Simulation summary

[a learned potential, at 300 K with vibrations, on a structure that the potential relaxed and DFT didn't] Ce3TiBi5 [P63/mcm]: MLIP atomic volume at 300 K with phonon contributions = 28.46 Å^3/atom
[DFT (PBEsol)] intermetallic MgCuSn [#129]: magnetic moment per atom = 0.00 μ_B/atom
[DFT (r2SCAN)] intermetallic TmAu₃ [#59]: ΔHf = -0.78 eV atom⁻¹
[DFT (r2SCAN)] titanium technetium boride (Ti₂TcB₄) [#44]: bulk resistivity at room temperature = 29.0 μΩ-cm
[r2SCAN+rVV10] strontium palladium nitride (SrPdN) [#123]: volume = 18.6 Å^3/atom
[DFT (r2SCAN)] Pb₂MgTeO₆ [#148]: mh* along the heaviest direction = 1.91 m_0, VB1–VB2 splitting at the VBM = 0.54 eV, minimum interband spacing to the next-higher band over near-edge electron states = 3.62 eV, minimum VB1–VB2 splitting over states near the VBM = 0.22 eV, energy separation between the CBM and the opposite-spin conduction band edge = 0.00 eV, splitting between the spin-up and spin-down valence band maxima = 0.00 eV
[DFT (r2SCAN)] Th2Pd2In [P4/mbm]: magnetic moment per atom = 0.00 μ_B/atom
[DFT (r2SCAN)] tin arsenide (SnAs) [#107]: r2SCAN logarithmically averaged phonon energy ħω_log = 12.5 meV, intrinsic London penetration depth calculated with r²SCAN = 32 nm, ξ_clean (r²SCAN) = 7229 nm, electron–phonon coupling constant times mean square phonon energy in r2SCAN = 85 meV²
[r2SCAN+rVV10] Zr₄NCl₆ [#164]: magnetic moment per atom = 0.00 μ_B/atom
[hybrid DFT (HSE06)] Ge₂Te₃I₄ [#164]: calculated Eg (direct) = 1.08 eV
[DFT (r2SCAN)] O3-NaRhO₂, temperature: 300, grain: 20: max. principal κL (300 K, BTE, r2SCAN) = 55.44 W m⁻¹ K⁻¹, isotopically pure average lattice thermal conductivity at 300 K (r2SCAN, BTE) = 40.11 W m⁻¹ K⁻¹, four-phonon scattering rate of heat-carrying phonons normalized to their total rate at 300 K (Boltzmann equation, r2SCAN functional) = 14 %, phonon MFP at 50% of cumulative κL at 300 K from the Boltzmann transport equation with r2SCAN = 74.0 nm
[DFT (r2SCAN)] NaIrP₂O₇ [#163]: mass per unit volume = 4.71 g/cc, decomposition energy (negative if stable) = 56 meV/atom, E_coh = 5.11 eV atom⁻¹
[PBEsol, at 300 K with vibrations] thulium palladium silicide (TmPd₂Si₂) [#139]: finite-temperature volume V at 300 K (DFT-PBEsol, vibrations included) = 16.54 Å^3/atom
[hybrid DFT (HSE06)] Cs2RbYF6 [Fm-3m]: ΔHf = -3.44 eV atom⁻¹
[r2SCAN+D4] ZnMoTeO6 [P21212]: ΔHf = -1.71 eV atom⁻¹
[DFT (r2SCAN)] ThAuPo [#129]: volume = 29.1 Å^3/atom
[r2SCAN+rVV10] V₂OBr₄ [#12]: effective mass of electrons = 19.14 m_0
[hybrid DFT (HSE06)] tungsten molybdenum telluride (WMoTe₄) [#51]: calculated E_gap = 1.26 eV
[r2SCAN+rVV10] InSb(P₂O₇)₂ [#33]: ε(0) = 6.3
[hybrid DFT (HSE06)] ZnTaF6 [R-3m]: volume = 21.6 Å^3/atom
[DFT (PBEsol)] copper sulfide (CuS) [#216]: magnetic moment per atom = 0.00 μ_B/atom
[the Bethe-Salpeter equation (on r2SCAN's bands)] antiperovskite Li₃HSe: BSE binding energy of the lowest singlet exciton = 0.500 eV, energy of the first bright exciton relative to the lowest singlet exciton = 0.000 meV, offset above S1 of the lowest singlet exciton that is not optically dark = 0.000 meV, total oscillator strength of the first bright excitonic transition = 45.04 per nm³, lowest bright exciton oscillator strength for optimally polarised light = 45.0 per nm³, exciton singlet–triplet splitting = 213.6 meV
[DFT (r2SCAN)] thulium scandium telluride (Tm₃ScTe₆) [#12] (remark: 4f levels left out): calculated Eg (direct) = 1.46 eV
[r2SCAN+rVV10] barium magnesium hydride (BaMgH₄) [#63]: ΔHf = -0.53 eV atom⁻¹